Computed values

Task: estimate the RPBE result for Si_ads on the Si/W-terminated (110) surface of WSi2 (C11b) (ideal bulk-truncated surface) (remark: not checked against measurements; this ideal face wouldn't be stable in equilibrium; may not be converged with the cell's size).
Answer: effective formation energy (against the bulk, stoichiometric crystal at 300 °C) -0.53 eV

Task: estimate the PBEsol result for the Pd adatom on Si-terminated MnP-type PdSi(100) (ideal cut) (remark: not checked against measurements; its lowest form is Pd on Si's site plus Si adatom; a lower form of the defect may exist; may not be converged with the cell's size; another, rearranged cut of this plane is lower; this ideal face wouldn't be stable in equilibrium).
Answer: effective formation energy (against the bulk, stoichiometric crystal at 300 °C) 0.53 eV

Q: What does RPBE give for Mo_ads on the Mo/Si-terminated (110) surface of MoSi2 (C11b) (ideal bulk-truncated surface) (remark: not checked against measurements; its lowest form is Mo on Si's site plus Si adatom; uses lower magnetic states in which it wasn't relaxed; this ideal face wouldn't be stable in equilibrium; may not be converged with the cell's size)?
A: The effective formation energy (against the bulk, stoichiometric crystal at 300 °C) is 1.68 eV.

Q: What does PBEsol give for the Si adatom on the terminating Si layer of C40-structured VSi2(10-10) (most stable of the surface-atom displacements tried in the original surface cell) (remark: not checked against measurements; its lowest form is Si vacancy plus 2 × Si adatom; this form of the face wouldn't be stable in equilibrium)?
A: The effective formation energy (against the bulk, stoichiometric crystal at 300 °C) is -0.20 eV.